Simulation summary

## RuRh₆Zn (P4/mmm)
r2SCAN meta-GGA results
occupation n_4d per Ru atom: 7.1
centre of gravity of the occupied Ru 4d states with respect to the Fermi energy: -3.20 eV
occupation n_4d per Rh atom: 8.2
centre of gravity of the occupied Rh 4d states with respect to the Fermi energy: -2.91 eV
occupation n_3d per Zn atom: 10
centre of gravity of the occupied Zn 3d states with respect to the Fermi energy: -6.99 eV